Calculated properties

Formula & Space group & Case & Theory & Theoretical direct gap Eg,dir [eV] \\
\hline
PbCdSeTe & R3m & (10-10) plane strained biaxially by +1.2% & HSE06@PBE & 1.244 \\